Simulation summary

Formula; Symmetry; Theory; Remark; Enthalpy of formation [eV per atom]
GaBP₂; P6̄m2; PET-MAD-S 1.6 (machine-learned potential); doubtful: it includes the strain energy of another functional's geometry; 0.4
Cs₂CuAlI₆ (cesium copper aluminum iodide); Fm3̄m; PET-OMAD-S (machine-learned potential); -; -1.0